magnesium aluminate spinel by HSE → theoretical direct band gap 7.19 eV
NaSiC<sub>2</sub> (F-43m) by HSE → theoretical direct band gap 1.87 eV
CaRuO<sub>4</sub> (Pbcn) by HSE → theoretical direct band gap 2.16 eV
GeSi5 (Pmma) by r²SCAN+rVV10 → theoretical direct band gap 0.68 eV
double perovskite Sr2AlTaO6 (Fm-3m) by HSE → theoretical direct band gap 5.23 eV
BaSrZr<sub>2</sub>SeS<sub>5</sub> (Pmc2<sub>1</sub>) by r²SCANh → theoretical direct band gap 1.93 eV, bandgap calculated with spin–orbit coupling (SOC) 1.86 eV, density 4.31 g/cc, energy above the lowest-energy combination of other phases 21 meV per atom
Be<sub>2</sub>GeO<sub>4</sub> (I-42m) by HSE → theoretical direct band gap 6.25 eV
CsNbMoTe<sub>4</sub> (Pbcm) by HSE → theoretical direct band gap 1.23 eV, density 6.06 g/cc, energy above the lowest-energy combination of other phases 1 meV per atom